Calculated properties

orthorhombic TiSi (titanium monosilicide) (Cmmm), P = 5 GPa | PET-OMat-S (machine-learned potential) (remark: without LO-TO splitting) | top zone-centre optical mode: 385 1/cm